DFT results

otherwise clean GaN(10-10) surface, reaction NH3(g) + CH3* → NH2* + CH4(g) (exchange with a surface group; the molecule's H atom bonds to the surface group's C atom, and the rest of the molecule stays on the surface) at a surface Sc atom next to N, with an H-terminated N neighbour, 1.32 nm² supercell | r²SCAN+rVV10 (remark: not checked against measurements) | activation barrier relative to the adsorbed state: 0.43 eV | ETS relative to separated reactants: -1.32 eV | reverse activation energy from the adsorbed products: 1.06 eV
4H-SiC (#186), S_C–F_i pair, polytype 4H, total charge Q = +1, local symmetry Cs | HSE06 at r²SCAN's lattice (remark: further local modes may be missing) | interatomic distance d_F–Si from the defect F, averaged over 3 adjacent Si atoms: 1.926 Å
gaseous AlMe2(hmds), name: (bis(trimethylsilyl)amido)dimethylaluminium | ωB97X-D3(BJ) | Hirshfeld charge q(Al): 0.55 e | Hirshfeld charge on each CH3 ligand: -0.19 e | net Hirshfeld charge on the bis(trimethylsilyl)amide (HMDS) ligand: -0.17 e
anatase TiO2 (I41/amd), Cr on Ti's site, charge 0, spin 1, about C2v symmetry, nucleus: O with 1 Cr at 1.89 Å and 2 Ti at 1.95 to 1.99 Å, 1.89 Å from the atom with the most spin, mean of 2 alike | HSE | ¹⁷O HFC principal value Aii (lowest in magnitude): -2.16 MHz | ¹⁷O HFC principal value Aii (second largest in magnitude): 5.54 MHz | ¹⁷O principal hyperfine coupling constant (largest in magnitude): 10.1 MHz | core-polarization contribution to the ¹⁷O isotropic hyperfine coupling constant: -1.06 MHz
non-crystalline In-Zn oxide of metal composition In:Zn = 1:5, O atom (bonded to 4 Zn; 2.98 Å from the defect) at interstitial H (charge +1; as a hydroxyl; nearest metals Zn at 2.2 Å, Zn at 2.4 Å, Zn at 2.4 Å, Zn at 2.7 Å and In at 2.7 Å) | r²SCAN (remark: such values missed their lab check; a learned potential made the glass; includes a lasting rearrangement of the glass; the sign means little, as η is near 1) | ¹⁷O quadrupole coupling C_Q (eQV_zz/h): -1.30 MHz | quadrupole asymmetry parameter η: 0.97
bixbyite-structure Y2O3(111) fluorinated to 3.1 F per nm², reaction Y* + 3 F* + 3 HNMe2(g) → Y vacancy + Y(NMe2)3(g) + 3 HF(g) at a top Y atom (originally bonded to 3 O and 3 F), cell area 1.94 nm² | HSE06-D3(BJ)//r²SCAN+rVV10 (remark: r2SCAN+rVV10 missed its lab check on which materials etch) | energy change of the overall reaction per etched atom: 12.73 eV
MgO (#225), N_O–Na_Mg pair, ground-state structure at each charge state q | r²SCAN (remark: not checked against measurements) | trace of the relaxation volume tensor for q = +3, EF at the VBM: 25.1 Å3 | relaxation volume ΔV_rel of the +3 charge state, Fermi energy at the conduction band edge: 54.6 Å3
bare Ru(0001), band of the bend of CH bonded to two C and Ru (the 5th highest in wavenumber of 6 such; one mode per cell) at the reacting site before the step C5H5* → C5H4* + H* (earlier: Cp is adsorbed alone), 1.0 nm² cell | r²SCAN+rVV10 (remark: such values missed their lab check in r2SCAN+rVV10) | band position (harmonic approximation): 885 1/cm
IrAl3 (#194), Na3As-type crystal, [2-1-10] tensile test, cell otherwise free to relax | RPBE | true stress in tension at 1% strain: 0.75 GPa | true stress in tension at 2.5% strain: 2.26 GPa
non-crystalline Ga-Zn oxide of metal composition Ga:Zn = 1:2, O atom (of a hydroxyl; neighbours Zn at 2.00 Å (which has 4 O), Zn at 2.06 Å (4 O), Ga at 2.12 Å (3 O); H at 0.996 Å; 1.0 Å from the defect) at interstitial H (charge -1; as a hydroxyl; nearest metals Zn at 2.5 Å, Ga at 2.5 Å, Zn at 2.6 Å, Ga at 2.7 Å and Zn at 2.8 Å) | HSE06 on r²SCAN geometries (remark: such values missed their lab check; a learned potential made the glass; it may ionize in a larger cell; metals trap two of the electrons, and in HSE06 such forms are almost never as stable as charge +1) | ¹⁷O quadrupole coupling C_Q (eQV_zz/h): -4.04 MHz | quadrupole asymmetry parameter η: 0.38
amorphous 4:2:3 indium-gallium-zinc oxide, In atom (bonded to 5 O and 1 H; to 5 O without the defect; 2.08 Å from the defect) at an O vacancy holding one H (charge -1; as H on metal; the missing O was bonded to 3 In and 1 Zn; nearest metals In at 2.0 Å, In at 2.0 Å, Zn at 2.3 Å, In at 2.7 Å and Zn at 3.2 Å) | r²SCAN (remark: such values missed their lab check, which had only other elements; a learned potential made the glass; it may ionize in a larger cell; metals trap two of the electrons, and in HSE06 such forms are almost never as stable as charge +1) | ¹¹⁵In quadrupolar coupling constant C_Q: 194 MHz | quadrupole asymmetry parameter η: 0.86
t-Hf0.5Zr0.5O2 (100) slab in vacuum (P42/nmc, 8 cation layers), planes indexed in a 3.6 × 3.6 × 5.2 Å lattice, alternating hafnium and zirconium planes, 2 F replacing oxygen at each of 3 site(s) per 37 Å² per face | PBEsol on r²SCAN+rVV10 geometries (remark: not checked against measurements; the bare film is only metastable; it may have no barrier to the lower form; only metastable) | E(products) − E(reactants) per O replaced by 2 F when the clean slab reacts with HF and liberates H2O: -1.782 eV
the reaction HCO* → CH* + O* on Si-terminated Mo3Si(110) precovered with 17.7 Si per nm², 1.35 nm² cell | rev-vdW-DF2 (remark: this method missed its lab check on clean surfaces' barriers; the surface itself rearranges; an adsorbed state may be short-lived; the search may have missed a lower arrangement of the layer) | reverse barrier referenced to the products adsorbed separately: 2.17 eV
hydroxylated monoclinic HfO2(-111) slab carrying 2.3 bridging and 2.3 terminal OH groups per square nanometer, band of the O-H stretch of hydrogen-bonded OH bonded to Hf and In (one mode per cell) at the reacting site after the step O-H* + InMe3 → O-InMe2* + CH4, simulation cell of 1.3 nm² | r²SCAN+rVV10 (remark: not checked against measurements; noisy force constants; the product may have lower forms) | infrared intensity per cell for polarization perpendicular to the surface: 0.0 km/mol
Ga2O3 in the amorphous state, O atom (bonded to 3 Ga; 2.46 Å from the defect) at an O vacancy holding one H (charge +1; as H on metal; the missing O was bonded to 3 Ga; nearest metals Ga at 1.8 Å, Ga at 2.1 Å, Ga at 2.4 Å, Ga at 3.2 Å and Ga at 3.5 Å) | r²SCAN (remark: not checked against measurements; a learned potential made the glass; without the cell's charged background, about 0.2 eV higher per unit of positive charge; with the core hole its sign may differ) | initial-state ΔBE(O 1s) vs. the O mean in the defect-free film: 0.82 eV | initial-state O 1s core-level binding energy shift relative to the same atom in the defect-free structure: 0.36 eV
the aqueous cleavage of the Al-O bond of Al(OH)F(H2O)-OAl(OH)2(H2O) (a cluster model of Al2O3) by H2O2 (keeping its O-O bond), 3 further explicit waters, etchant at 1 mol/L, a path on which the metal first binds the new group | ωB97M-V/SMD//B3LYP-D4 (remark: this method missed its lab check; the change with temperature is unreliable; the metal has fewer neighbors than in many solids, so may react far more easily than its film; the metal may hold too few waters; ωB97M-V's barriers on metals are below measured ones; forms with a further bridge, which can be much lower, were left out) | Δ‡G at 80 °C (greatest increase from the reactants or any preceding local minimum): 51.8 kJ mol⁻¹ | decadic logarithm of the Eyring–Polanyi rate per bond in s⁻¹ at 80 °C with etchant at 1 mol dm⁻³: 5.2